H_P in free-standing monolayer phosphorene / HSE06 / preferred charge state when the Fermi level lies at the middle of the band gap 0.00 e / q of the only stable charge state 0.00 e
oxygen atom replacing selenium in a free-standing 1T-PtSe2 monolayer / rev-vdW-DF2 / preferred charge state when the Fermi level lies at the middle of the band gap 0.00 e
Hf_W + H adatom pair in a suspended 2H-WS2 monolayer / dielectric-dependent range-separated hybrid r2SCAN / preferred charge state when the Fermi level lies at the middle of the band gap -1 e / most positive thermodynamically stable charge 1 e / lowest stable charge state -1 e
an adatom of F on free-standing monolayer 1T-SnS2 / rev-vdW-DF2 / preferred charge state when the Fermi level lies at the middle of the band gap 1 e
Co on Se's site in free-standing monolayer 2H-WSe2 / r2SCAN+rVV10 / preferred charge state when the Fermi level lies at the middle of the band gap 0.00 e
an adatom of H on free-standing monolayer PdS2 (pentagonal) / rev-vdW-DF2 / preferred charge state when the Fermi level lies at the middle of the band gap 0.00 e
Ag_S defect in a free-standing 2H-MoS2 monolayer / HSE06 / preferred charge state when the Fermi level lies at the middle of the band gap 0.00 e / most positive thermodynamically stable charge 1 e / lowest stable charge state -1 e
an adatom of K on free-standing monolayer InSe / r2SCAN+rVV10 / preferred charge state when the Fermi level lies at the middle of the band gap 1 e
Ga-substitutional Al in freestanding ML GaTe / r2SCAN+rVV10 / preferred charge state when the Fermi level lies at the middle of the band gap 0.00 e
(Mo_Se–V_Se) pair, both in one Se plane, in free-standing trigonal-prismatic (2H) monolayer MoSe2 / rev-vdW-DF2 / preferred charge state when the Fermi level lies at the middle of the band gap 0.00 e
inner-site O_N defect in an isolated WSi2N4 monolayer / rev-vdW-DF2 / preferred charge state when the Fermi level lies at the middle of the band gap 1 e
In adatom on freestanding monolayer 1T-HfS2 / r2SCAN+rVV10 / preferred charge state when the Fermi level lies at the middle of the band gap 1 e